Simulation summary

| Crystal | Symmetry | System | Theory | Total magnetic moment per atom [μ_B/atom] |
|---|---|---|---|---|
| Ga2CrSb2 | Ibam, no. 72 | (0 1 0) slab, film thickness 17.5 Å | TASK | 0.59 |